At the a mean-field microkinetic model on rev-vdW-DF2 (worse than guessing on published processes) level, thermal ALD of PtSi on Si-terminated PtSi(011) (axes b < a < c) from PtF6, then SiH2Cl2 (doses: 10 Pa for 2 s then 100 Pa for 10 s, with 5 s purges) (remark: this model missed its lab check; saturation is unsure, as dense layers rebuild the surface; no growth of PtSi, with solid PtF4 favoured; that may be false, as this functional puts deposition too far uphill) shows a net Pt growth per cycle (100 °C) of 0.00 atoms/nm² and a net Si growth per cycle (100 °C) of 0.00 atoms/nm².